{"formula": "Zr2TiSi2", "sg": "P4/mbm", "case": "at the lattice parameters of TiTa2Si2", "xc": "BLYP", "calculated VBM–CBM gap [eV]": 0.0}